First-principles data

| crystal | space group | system | method | remark | result |
|---|---|---|---|---|---|
| Hf-doped BaTiO3 perovskite (4 Hf replacing Ti per 8 f.u.) | - | one quasi-random cell, stress-free, space group Cc, pseudocubic axes a ≤ b ≤ c, single domain at 0 K and fixed strain | GGA-PBEsol | the same calculation in r2SCAN+rVV10 missed its lab check; the cell is polar, so this may be a frozen ferroelectric's response | average static dielectric constant 61.5; total (electronic + ionic) dielectric constant along a 58.0; total (electronic + ionic) dielectric constant along b 63.3; static dielectric constant along c 63.3 |
| bare Cu(111) | - | reaction CF3C2H4SH → C3H4F3S* + H* (by S-H scission), 0.88 nm² cell, gas at 10 Pa | transition-state theory on optB88-vdW//r2SCAN+rVV10 | r2SCAN+rVV10 missed its lab check on sticking probabilities; assumes that the H is carried off | lg(r_net / s⁻¹) per site, competing pathways excluded, T = 150 °C 3.6; lg(r_net / s⁻¹) per site, competing pathways excluded, T = 250 °C 2.9; lg(r_net / s⁻¹) per site, competing pathways excluded, T = 350 °C 2.4; lg(r_net / s⁻¹) per site, competing pathways excluded, T = 450 °C 2.0 |
| β-Si3N4 | P63/m | interstitial La, in the lowest form on its migration path | HSE | not checked against measurements | defect relaxation volume in charge state +3 at E_F = E_VBM 8.9 Å3; charge-state +3 relaxation volume, Fermi level pinned to the conduction band edge 15.6 Å3 |
| clean anatase TiO2(101) | - | ligand transfer O* + Hacac → O-H* + acac*, which hands acac to a top Ti atom (originally bonded to 5 O), 1.55 nm² cell | r2SCAN+rVV10 | - | TS Bader partial charge on the reacting Ti atom 2.32 e; TS Bader partial charge on the reacting H atom 0.65 e |
| SrZrO3 perovskite | - | (110) film at +2% biaxial strain, space group Pnma, pseudocubic axes a ≤ b | GGA-PBEsol | not checked against measurements | length of lattice vector a 4.093 angstrom; b 4.093 angstrom; unit-cell dimension c 4.171 angstrom; cell volume per formula unit 69.84 Å3; mean metal–anion–metal bridging angle between octahedra 155.5 °; largest cell-angle deviation Δθ_max from 90° 2.2 ° |
| gaseous Sn(NH2)3 | - | name: triamidotin | PBE0-D3(BJ)//ωB97X-D3(BJ) | not checked against measurements; a structure keeps a stray imaginary mode | adiabatic ionization energy (AIE) 6.61 eV |
| Mo(110) whose terrace holds 0.9 F atoms per nm² | - | etch step *MoO + *F → MoOF(g) (the Mo is an adatom, and takes F from the terrace), 1.12 nm² cell | r2SCAN+rVV10 | not checked against measurements; a higher saddle may lie on the way; the open-shell product is less sure | overall energy barrier, desorption included (largest energy rise from any state to any later state) 5.45 eV |
| chlorine-passivated Si(100)-2×1 surface with a single Cl on every dimer atom | - | C atom (in C4H10Al; bonded to 2 H, C and Al; one of 2 alike) of reacted AlEt3 (split into C4H10AlCl (with Cl from the slab, with no bond to the surface) and C2H5 (on Si)), coverage 0.85 per nm² | r2SCAN ΔSCF on r2SCAN+rVV10 geometries | its lab check passed, but had no case like this; other products may be lower | BE(C 1s) relative to E_vac of the surface prior to adsorption (single-line experimental calibration) 288.37 eV |
| β-Ga2O3 | C2/m | Ni migration by the interstitial mechanism, path: the lowest for long-range travel along one line, charge +1 | r²SCAN | not checked against measurements | diffusion barrier 0.08 eV |
| gaseous FeBr(CO)3⁺ | - | quintet, cation of: bromotricarbonyliron | ωB97X-D3(BJ) | - | distance between the iron and bromine atoms 2.245 angstrom; iron–carbon distance (centre to ligand) 2.160 angstrom; Br-Fe-C bond angle (min.) 102 °; maximum bond angle θ(Br-Fe-C) 111 °; C-Fe-C bond angle (min.) 101 °; largest angle subtended at Fe by two C atoms 126 ° |
| dissociative electron capture by gaseous IrF6 to give IrF5⁻ and atomic fluorine | - | - | ωB97M-V//ωB97X-D3(BJ) | not checked against measurements; far from the other functionals; includes a large, rough spin-orbit shift | reaction threshold energy from thermochemistry at 0 K -2.22 eV |
| amorphous InGaZnO4 (cooled at 3 K/ps) | - | In atom (bonded to 5 O at 2.01 to 2.35 Å), defect-free, quenched sample 7 | HSE06 on r2SCAN geometries | such values missed their lab check, which had only other elements; a learned potential made the glass | C_Q(¹¹⁵In) -342 MHz |